DFT results

Q: What does DFT-HSE06 give for the (101) surface of tetragonal Y₂ScCu₃ in P4/mmm (12.7 Å thick)?
A: The mean density of states in a window of roughly ±0.2 eV centred on EF is 0.506 states/eV per atom.

Task: estimate the DFT-r2SCAN result for the (110) surface of ZrTi2Mn in P4/mmm (8.5 Å film).
Answer: mean density of states in a window of roughly ±0.2 eV centred on EF 1.063 states/eV per atom

Task: estimate the DFT-HSE06 result for the (101̄0) surface of hexagonal Y₃CuGa₂Al₃ in P6̄2m (17.9 Å thick).
Answer: mean density of states in a window of roughly ±0.2 eV centred on EF 0.320 states/eV per atom

Q: What does r2SCAN+D3(BJ)-ATM give for the (001) surface of tetragonal YZr₄N₄ in I4/m (4.5 Å thick)?
A: The mean density of states in a window of roughly ±0.2 eV centred on EF is 0.407 states/eV per atom.

Task: estimate the SOGGA result for the (112̄0) surface of rhombohedral YNi₂Cu in R3̄m (6.1 Å thick).
Answer: mean density of states in a window of roughly ±0.2 eV centred on EF 0.819 states/eV per atom

Task: estimate the DFT-PBEsol result for the (0001) surface of rhombohedral Mg₂In₃ in R3̄m (12.2 Å thick).
Answer: mean density of states in a window of roughly ±0.2 eV centred on EF 0.538 states/eV per atom

Task: estimate the DFT (LDA) result for the (10-10) surface of Y2Pt4InGa in P-3m1 (3.8 Å film) (remark: doubtful).
Answer: mean density of states in a window of roughly ±0.2 eV centred on EF 0.588 states/eV per atom

Task: estimate the DFT-PBEsol result for the (110) surface of tetragonal Rh₅Cu in P4/mmm (5.7 Å thick).
Answer: mean density of states in a window of roughly ±0.2 eV centred on EF 1.758 states/eV per atom

Q: What does DFT-PBEsol give for the (110) surface of tetragonal Sc₂RuNi in P4/mmm (13.5 Å thick)?
A: The mean density of states in a window of roughly ±0.2 eV centred on EF is 0.574 states/eV per atom.

Q: What does r2SCAN+D3(BJ) give for the (112̄0) surface of trigonal Ti₆NO₂ in P3̄1m (7.7 Å thick)?
A: The mean density of states in a window of roughly ±0.2 eV centred on EF is 1.220 states/eV per atom.

Q: What does DFT-r2SCAN give for the (001) surface of orthorhombic Pd₂B in Pnnm (4.7 Å thick)?
A: The mean density of states in a window of roughly ±0.2 eV centred on EF is 0.441 states/eV per atom.

Q: What does DFT-PBEsol give for PdAuAl4 in P4/mmm?
A: The mean density of states in a window of roughly ±0.2 eV centred on EF is 0.348 states/eV per atom, the G_Hill is 36.65 GPa, the E_Hill is 99.54 GPa, the elastic constant C11 is 164.4 GPa, the elastic constant C12 is 84.86 GPa and the elastic constant C13 is 100.5 GPa.

Task: estimate the optPBE-vdW result for a (010)-oriented film of Ga (elemental gallium) (~12 Å thick, outermost Ga replaced by Al) (remark: doubtful).
Answer: mean density of states in a window of roughly ±0.2 eV centred on EF 0.411 states/eV per atom

Task: estimate the r2SCAN+D3(BJ) result for a 2D sheet of rhombohedral LaAuSTe in R3̄m (1L).
Answer: mean density of states in a window of roughly ±0.2 eV centred on EF 0.032 states/eV per atom

Q: What does HISS give for the (101̄1) surface of rhombohedral CoCu in R3̄m (8.5 Å thick) (remark: doubtful: the cells may be in different spin or electronic states, so their differences needn't come from the stated change)?
A: The mean density of states in a window of roughly ±0.2 eV centred on EF is 0.252 states/eV per atom and the spin polarization around the Fermi energy is -14.33 %.

Task: estimate the DFT-PBEsol result for tetragonal TaCu₅ in P4/mmm.
Answer: mean density of states in a window of roughly ±0.2 eV centred on EF 0.498 states/eV per atom, G_Hill 54.33 GPa, E_Hill 147.6 GPa, elastic constant C11 218.7 GPa, elastic constant C12 145.1 GPa and elastic constant C13 161.2 GPa